Simulation summary

Formula	Symmetry	System	Functional	Remark	Result
Ga1 Sb1	F-43m, #216	pure shear stress on the (110) plane in the [1-10] direction	r²SCAN	this method missed its lab check	ideal shear strength (first maximum of the true stress) 4.56 GPa; ratio of ideal shear strength to shear modulus 0.186
As1 Ga1	F-43m, #216	ordered alloy with Mn on 1 of 8 Ga sites, Ga$_{7}$MnAs$_{8}$ (F-43m), uncharged cell, pure shear stress on (111) along [11-2], other stresses zero	r²SCAN	not checked against measurements; earlier instabilities weren't tested	ideal shear strength (first maximum of the true stress) 5.44 GPa; engineering shear strain at peak shear stress 33.3 %; Δτ$_{ideal}$/τ$_{ideal}$(pure host) -14.3 %